Computed values

Calculations on LiMnI3 in No. 161 with r2SCAN+U+rVV10 yield a ΔH_f of -1.02 eV per atom.
With r2SCAN+rVV10, we obtain for SrGe3Br5 in No. 164 a ΔH_f of -1.02 eV per atom.
Calculations on Li2La3O(BO3)3 in No. 8 with r²SCAN yield a ΔH_f of -3.05 eV per atom.
Calculations on TiFeRu4Sn2 in I41/amd with r2SCAN+rVV10 yield a ΔH_f of -0.39 eV per atom.
With r²SCAN, we obtain for Li2AgNbO4 in No. 121 a ΔH_f of -2.14 eV per atom.
With r²SCAN, we obtain for Cs2SnGe3O9 in P63/m a ΔH_f of -1.94 eV per atom.
Calculations on Rh2NiSn in Fm-3m (no spin) with r²SCAN yield a ΔH_f of -0.23 eV per atom.
Calculations on Na3MnNbO5 in P-1 with r2SCAN+U yield a ΔH_f of -2.38 eV per atom.
Calculations on K2Hg3Sn2S8 in Aea2 with r2SCAN+rVV10 yield a ΔH_f of -0.66 eV per atom.
Calculations on LiRuZn2 in No. 225 with r²SCAN yield a ΔH_f of -0.11 eV per atom.
Calculations on KSrTaO4 in No. 156 with HSE06 yield a ΔH_f of -2.71 eV per atom.
Calculations on Ta4Os2Ge3 in No. 38 with r²SCAN yield a ΔH_f of -0.24 eV per atom.
With PBE, we obtain for BiOF in I4/m a ΔH_f of -1.70 eV per atom.
Calculations on Bi3S4Br in C2/m with r2SCAN+rVV10 yield a ΔH_f of -0.52 eV per atom.
Calculations on La2InSn2 in No. 71 with r²SCAN yield a ΔH_f of -0.75 eV per atom.
Calculations on Li3AlS3 in No. 4 with r2SCAN+rVV10 yield a ΔH_f of -1.43 eV per atom.
Calculations on VTcB2 in Amm2 with r²SCAN yield a ΔH_f of -0.68 eV per atom.
With PBE, we obtain for Fe4Pt3Au in No. 123 a ΔH_f of -0.14 eV per atom.
Calculations on KHoBeF6 in No. 11 with r2SCAN+rVV10 yield a ΔH_f of -3.96 eV per atom.
With r2SCAN+U, we obtain for LiMn3O4 in No. 12 a ΔH_f of -2.04 eV per atom.
With r²SCAN, we obtain for Mn2CuH4 in No. 227 a ΔH_f of 0.07 eV per atom.
With HSE06+D3, we obtain for NaPbIF2 in No. 11 a ΔH_f of -2.05 eV per atom.
Calculations on ZrNH in Cmce with r²SCAN yield a ΔH_f of -1.21 eV per atom.
Calculations on Cs2TcNCl5 in No. 107 with r2SCAN+rVV10 yield a ΔH_f of -1.48 eV per atom.